DFT results

Rb4KH5 [R-3m] / DFT (PBEsol) (remark: doubtful) / hole mass (harmonic mean over directions) 0.855 m_e
LiBa2CuO4 [P4/mmm] / r2SCAN meta-GGA / hole mass (harmonic mean over directions) 1.125 m_e
Bi2Si3O9 [P63/m], at 8 GPa / DFT (PBEsol) / hole mass (harmonic mean over directions) 1.247 m_e
rhombohedral ScCuO2 / r²SCAN-L (remark: doubtful) / hole mass (harmonic mean over directions) 1.010 m_e
YAlN2 [C2/m] / DFT (PBEsol) / hole mass (harmonic mean over directions) 0.384 m_e
AuRhO2 [R-3m], +1.8% shear strain between [1-100] and [0001] / BLYP (remark: doubtful) / hole mass (harmonic mean over directions) 2.200 m_e
Cs2Au2HfSe4 [C222], on the lattice of Cs2Ag2HfSe4 / SCAN / hole mass (harmonic mean over directions) 0.585 m_e
TeAsI [P21/m], -1.2% biaxial strain in the (100) plane / PBEsol+D3(BJ) / hole mass (harmonic mean over directions) 0.667 m_e
LaYO2Te [I4mm], -2.4% biaxial strain in the (001) plane, other dimensions held / DFT (PBEsol) / hole mass (harmonic mean over directions) 0.426 m_e / energy relative to the unstrained cell 16.52 meV/atom / mean in-plane stress, positive in tension -5.788 GPa
C34H20F4O2 [P-1], at 4.5 GPa / PBEsol+D3(BJ) (remark: doubtful) / hole mass (harmonic mean over directions) 1.593 m_e
MgC2 (magnesium acetylide) [P42/mnm], +1.5% biaxial strain in the (110) plane / HSE06 hybrid DFT (remark: doubtful) / hole mass (harmonic mean over directions) 1.443 m_e
NaCaTlSn [F-43m] / mBJ (remark: doubtful: the gap is so narrow that the bands may be inverted) / hole mass (harmonic mean over directions) 0.115 m_e
C5H6N2O5 [P-1] / r²SCAN+rVV10 / hole mass (harmonic mean over directions) 2.147 m_e
In4P3As [R3m] / r2SCAN meta-GGA / hole mass (harmonic mean over directions) 0.136 m_e
Hf6N6TeS2 [P-31m] / HSE06 hybrid DFT (remark: doubtful) / hole mass (harmonic mean over directions) 0.508 m_e
Zn2OCl2 [Fddd], +1.5% uniaxial strain along [001] / mTASK / hole mass (harmonic mean over directions) 1.119 m_e
Mg3Hg2Se5 [I-4m2], +1.5% biaxial strain in the (001) plane, other dimensions held / DFT-LDA / hole mass (harmonic mean over directions) 0.275 m_e
C10H6Ga2F4N4 [C2/m], -1.5% uniaxial strain along [001] / HISS (remark: doubtful) / hole mass (harmonic mean over directions) 2.019 m_e
C12H28NiP2Se4 [P21/c], at 6 GPa / r²SCAN+rVV10 (remark: doubtful) / hole mass (harmonic mean over directions) 7.428 m_e
Zr3HfO8 [Pmm2], +3% shear strain between [100] and [010] / rev-vdW-DF2 (remark: doubtful) / hole mass (harmonic mean over directions) 1.136 m_e
MgTiO3 (magnesium titanate) [P4mm] / DFT (PBEsol) (remark: doubtful) / hole mass (harmonic mean over directions) 1.376 m_e
BaCdMnO4 [Fmm2] / r2SCAN meta-GGA (remark: doubtful) / hole mass (harmonic mean over directions) 1.343 m_e
HfZrSi4C6 [Cm], +2% biaxial strain in the (001) plane / DFT (PBEsol) / hole mass (harmonic mean over directions) 0.969 m_e / energy relative to the unstrained cell 7.787 meV/atom / mean in-plane stress, positive in tension 5.505 GPa
Ca2PtO4 [Cmmm] / r2SCAN meta-GGA (remark: doubtful) / hole mass (harmonic mean over directions) 1.744 m_e
WPbO4 [P213], on the lattice of WSnO4 / r2SCAN meta-GGA / hole mass (harmonic mean over directions) 4.344 m_e
CsRb2AsO4 [I-42m] / DFT (PBEsol) (remark: doubtful) / hole mass (harmonic mean over directions) 3.566 m_e
BaBi2O6 [C2/c] / DFT (PBEsol) (remark: doubtful: it relaxed to a cell whose proportions differ from the given one's by over 8%) / hole mass (harmonic mean over directions) 2.056 m_e
Sb4Ta2O11 [P-1] / AK13 / hole mass (harmonic mean over directions) 2.783 m_e
In3Al2P3As2 [R3m] / DFT (PBEsol) / hole mass (harmonic mean over directions) 0.169 m_e
CaZn3O4 [Cm] / r2SCAN meta-GGA (remark: doubtful) / hole mass (harmonic mean over directions) 0.920 m_e
KRb3Na2Ir2Br12 [Cm] / DFT (PBEsol) (remark: doubtful) / hole mass (harmonic mean over directions) 2.472 m_e
CaHfSiO5 [C2/c] / TASK (remark: doubtful) / hole mass (harmonic mean over directions) 1.243 m_e